Simulation summary

At the r²SCAN level, arsenic substituting for oxygen (4-fold site) in fergusonite LuNbO4 (C2/c) (1 out of 16) shows a net spin moment of the cell of 1 μB and a largest spin moment on one atom of 0.402 μB.
At the PBEsol level, zirconium substituting for titanium in TiMnCu4In2 (P4/mmm) (1 out of 4) shows a density of states within about 0.4 eV of the Fermi level of 0.410 states/eV per atom, a spin polarisation near the Fermi level of 5.41 %, a net spin moment of the cell of 15.67 μB and a largest spin moment on one atom of 3.696 μB.
According to LDA, the SrAgBiSe3 (010) surface (P21/m) (film thickness 10.4 Å) has an ionization potential of 5.6 eV.
At the r2SCAN+rVV10 level, the LaNiO6I (11-20) surface (P312) (film thickness 5.2 Å) shows a magnetic moment of 0.2 μB/atom.
At the HSE06 level, the Ti4MoCo3 (110) surface (P4/mmm) (film thickness 10.7 Å) shows a density of states within about 0.2 eV of the Fermi level of 0.440 states/eV per atom.
At the PBEsol level, a neutral nitrogen interstitial in Ti5In3 (P63/mcm) (32-atom supercell) shows a density of states within about 0.4 eV of the Fermi level of 1.127 states/eV per atom.
According to HISS, the (110) surface of In2GeTe (I-42d) (4.5 Å film) has an ionization potential of 5.5 eV.
According to PET-OMat-S (machine-learned potential), PtRh5Al6 (Cmmm) has a formation energy of -1.1 eV/atom.
At the SevenNet-l3i5 (machine-learned potential) level, the CaY3 (10-11) surface (P63/mmc) (film thickness 8.5 Å) shows a surface energy of 0.5 J/m2.
At the PBEsol level, PtPb2 (I4/mcm) shows a density of states within about 0.2 eV of the Fermi level of 0.499 states/eV per atom.
According to r²SCAN, sulfur substituting for carbon in rock salt TaC (Fm-3m) (1 out of 27) has a substitution energy of 1.4 eV.
According to PBEsol, a neutral scandium vacancy defect in ScPt3Al2 (P63/mmc) (48-atom host supercell, chemical potentials taken from the elemental phases) (remark: doubtful) has a formation energy of 4.4 eV.